- gaseous PBr2, name: phosphorus dibromide: ωB97M-V//ωB97X-D3(BJ) P 3p contribution to the orbital occupied by the extra electron at the optimized anion geometry 82 %, Br 4p contribution to the orbital occupied by the extra electron at the optimized anion geometry 16 %, rms radius of the anion orbital holding the extra electron after geometry relaxation 1.8 Å
- gaseous POCl, name: chlorooxophosphorus: ωB97M-V//ωB97X-D3(BJ) P 3p contribution to the orbital occupied by the extra electron at the optimized anion geometry 68 %, O 2p contribution to the orbital occupied by the extra electron at the optimized anion geometry 23 %, Cl 3p contribution to the orbital occupied by the extra electron at the optimized anion geometry 5 %, proportion of the additional electron's orbital in the relaxed negative ion not described by the free atoms' occupied shells 4 %, rms radius of the anion orbital holding the extra electron after geometry relaxation 1.7 Å